First-principles data

RPBE ΔSCF on r2SCAN+rVV10 geometries predicts that a surface Al atom (bonded to 8 Al, and to Ru of the adsorbate; 0.1 Å below the adsorbate-free surface's top heavy atom; one of 2 alike) beside the adsorbed product of the step RuCp2 → Ru(C5H5)* + C5H5* on clean Al(111) surface (at a coverage of 0.91/nm²) (remark: its lab check passed, but had no case like this; the product may have lower forms) has an Al 2p3/2 binding energy (referenced to the Fermi level, calibrated to one measured line) of 72.23 eV and an Al 2p3/2 BE shift from the substrate signal of -0.41 eV.
RPBE predicts that a single titanium atom on the (0001) face of hafnium (remark: the same calculation in r2SCAN+rVV10 missed its lab check on barriers; the slab's magnetism may be an artefact) has a minimum activation energy for surface diffusion by hopping of 0.066 eV.
DFT-r2SCAN gives an O atom (bonded to 4 Zn; 2.81 Å from the defect) at an O vacancy (charge 0; the missing O was bonded to 1 Ga and 3 Zn; nearest metals Zn at 1.5 Å, Zn at 1.6 Å, Zn at 1.6 Å, Ga at 2.6 Å and Zn at 3.2 Å) in amorphous Ga-Zn-O with Ga:Zn = 1:5 (remark: not checked against measurements; a learned potential made the glass; with the core hole its sign may differ) an initial-state contribution to the O 1s binding energy shift from the average over O atoms in the defect-free film of -0.22 eV and an initial-state O 1s core-level shift (CLS) from the same atom's binding energy in the pristine structure of 0.05 eV.
r2SCAN+rVV10 predicts that the band of the O-H stretch of hydrogen-bonded OH bonded to Al and Hf (one mode per cell) at the reacting site after the step O-H* + Hf(NMe2)4 → O-Hf(NMe2)3* + HNMe2 on AlN(101̄0) with 1 ML OH atop surface Al and 1 ML H atop surface N (one per site) (supercell cross-section 0.9 nm²) (remark: noisy force constants; the product may have lower forms) has an axial component of the bond's Cartesian interatomic force constant of 43.0 eV/Å².
rev-vdW-DF2 gives SiH₄ on the CO-modified Mo₃Si(110) slab (silicon termination, initial CO surface density 3.0 per nm²) (cell cross-section 1.35 nm^2) (remark: this method missed its lab check on clean surfaces) an adsorption energy (negative values indicate binding) of -1.39 eV and a ΔE_ads relative to the clean surface (positive = weaker adsorption) of 0.01 eV.
ωB97M-V/SMD//B3LYP-D4 predicts that the aqueous cleavage of the Hf-O bond of Hf(OH)3-OY(OH)2(H2O) (a cluster model of doped or mixed HfO2) by water (hydrolysis in pure water, 3 additional explicit water molecules) (remark: this method missed its lab check; includes the metal's uptake of water; the metal may hold too few waters; forms with a further bridge, which can be much lower, were left out) has a transition-state Gibbs energy with respect to the separated reactants (Hf–O scission, 25 °C) of -68.5 kJ/mol and a free energy of the product complex with respect to the isolated reactants at 25 °C of -81.7 kJ/mol.
RPBE//r2SCAN+rVV10 predicts that the reaction NH2* → NH* + H* (decomposition of an adsorbed fragment; the group's H moves to a surface N atom that is three or more bonds from its site, and its N atom bonds to a surface In atom that is two bonds from its site) at two bonded surface atoms (In-NH2 and N-H) on otherwise uncovered (112̄0) surface of InN (periodic surface cell, 1.40 nm²) (remark: r2SCAN+rVV10 missed its lab check on barriers) has a forward activation energy of 1.12 eV and a ΔE‡_rev of 0.26 eV.
r2SCAN on HSE06 geometries predicts that a La dopant on an Al site complexed with an Y dopant on an Al site in sapphire (aluminium oxide) (charge +2, spin 1, about C1 symmetry, nucleus: La with 10 O at 2.14 to 2.97 Å, part of the defect, 4.21 Å from the atom with the most spin) has a N↑ − N↓ in the atom's Voronoi cell of 0.054 electrons.
ωB97M-V/SMD//B3LYP-D4 gives the intermediate in the aqueous oxidation of the Si-Si bond of SiH2(OH)-SiH3 (a cluster model of silicon) by H2O2 with HF (3 further explicit waters, etchant at 1 mol/L, its parts already together, multistep oxidation; at this point: adduct) a WBI of the Si–Si bond to the leaving group of 0.97, an IAO charge on the central Si atom of 0.81 e and an intrinsic atomic orbital (IAO) charge of the departing silicon of 0.34 e.
PBE0-D3(BJ) on r2SCAN+rVV10 geometries gives the reaction Si-O + H2O → Si-OH + H-O of one molecule with one Si-O bond in TiSi₂O₆ with an amorphous structure (at a representative 1.61 Å Si–O bond, attacked Si coordinated by 4 O, leaving O by 1 Si and 1 Ti, Si–O–Ti angle 139°) (remark: the same calculation in r2SCAN+rVV10 missed its lab check on reaction energies; a learned potential made the glass; other bonds change too; the search is unsure in glasses with a metal; the attacked bond doesn't fully break; counted from a lower form of the glass) an energy of reaction from the separated gas molecule and glass, negative when energetically favored of 0.26 eV.
B3LYP-D4/C-PCM gives the third transition state in the aqueous cleavage of the Si-Si bond of SiH(OSiH3)(SiH3)-SiH3 (a cluster model of silicon's native oxide) by F⁻ with NH4⁺ (3 further explicit waters, etchant at 1 mol/L, its parts already together, associative path; at this point: 2 H transfers) a d(Si–Si) for the bond to the leaving group of 4.012 Å and a magnitude of the unstable-mode frequency of 1234 cm⁻¹.
DFT-r2SCAN predicts that a vanadium dopant on a Mg site in MgO (magnesia) (global-minimum configuration found for each charge state) (remark: not checked against measurements) has a relaxation volume of the defect with charge 0 of 1.8 Å³.
r2SCAN+rVV10//rev-vdW-DF2 predicts that the reaction Al(N(CH3)2)F2* → Al(N(CH3)2)F* + F* on Al-terminated D023-ZrAl3(110) (remark: the same calculation in rev-vdW-DF2 missed its lab check) has an Ea from the adsorbed reactant of 0.58 eV and a transition-state energy referenced to the vapour-phase reactant of -2.34 eV.
LAK on r2SCAN geometries predicts that a Ga atom (bonded to 4 O; 3.81 Å from the defect) at interstitial H (charge -1; as a hydroxyl; nearest metals Ga at 2.5 Å, In at 2.7 Å, Ga at 2.7 Å, Ga at 2.9 Å and Ga at 2.9 Å) in amorphous In-Ga oxide (In:Ga = 1:5) (remark: such values missed their lab check; a learned potential made the glass; metals trap two of the electrons, and in HSE06 such forms are almost never as stable as charge +1) has a gallium-71 quadrupolar coupling C_Q of 13.4 MHz.
ωB97M-V//r2SCAN+rVV10 gives HNMe2 adsorbed on fluorinated wurtzite ZnO(0001), with 5.6 bridging F per nm² (coverage 0.92 per nm², intact) (remark: not checked against measurements; the slab has an unscreened polarization field; a bond of the surface opens) an E_ads (negative for stable adsorption) of -1.62 eV.
harmonic transition-state theory on RPBE//rev-vdW-DF2 predicts that the surface reaction SiCl₃OH_ads → SiCl₂OH_ads + Cl_ads on tetragonal MoSi₂(110) terminated by both Mo and Si atoms has a decadic logarithm of the forward rate coefficient in s⁻¹ at 200 °C of 12.3, a decadic logarithm of the forward rate coefficient in s⁻¹ at 300 °C of 12.3, a decadic logarithm of the forward rate coefficient in s⁻¹ at 400 °C of 12.3, a 300 °C reverse rate constant per site at unit coverages, log10(k/s⁻¹) of 7.9 and a log10 of the reactive uptake coefficient per gas-surface collision at T = 300 °C of -2.5.